{"formula": "one HF molecule on free-standing graphene with a hexagonal pore made by removing one C6 ring", "case": "in the physisorbed state", "xc": "rev-vdW-DF2 on r²SCAN+rVV10 geometries", "remark": "the molecule can also react with the sheet", "size of the largest atomic magnetic moment antiparallel to the main moment, integrated over its PAW sphere [μB]": 0.52, "largest magnitude among the atomic moments, PAW sphere [μB]": 0.52}